Computed values

formula, space group, method, mean atomic volume [Å³/atom]
orthorhombic LaMgRbSe₃, "Cmcm, no. 63", r2SCAN+rVV10, 31.8